DFT (PBEsol) predicts that trigonal ScInAlN3 [P3m1, No. 156] has a lattice constant a of 3.120 Å, a unit cell dimension c of 7.604 Å, a density ρ of 5.926 g/cm3, a mean nearest-neighbour (NN) spacing of 2.169 Å and an average distance d_avg from Sc to the 6 nearest atoms of 2.208 Å.

Experimentally, Ti2O3 (R-3c) has a work function of 3.9 eV (single crystal, (10-12) face, UHV cleaved). DFT (PBE) predicts that Th2S3-type titanium sesquioxide (001) (thickness t = 4.1 Å) (remark: doubtful) has a vacuum work function of 3.74 eV.

HSE06@PBE predicts that trigonal ordered Mg0.5Zn0.5S0.5Se0.5 (11-20) [P3m1, No. 156] (thickness t = 12.1 Å) has a theoretical lowest direct bandgap of 3.296 eV.

AM05 predicts that an In atom occupying a Sn lattice site in monoclinic ordered Sn0.5Ge0.5Te [Cm, No. 8] (1 in every 9 substituted) (remark: doubtful: it includes the strain energy of another functional's geometry) has a substitution energy of 0.12 eV.